crystal  symmetry  theory  remark  ΔEf [eV atom⁻¹]
Ba3Sr3B2P2O6  P-6m2  PBEsol+D3(BJ)  doubtful: it includes the strain energy of another functional's geometry  -2.36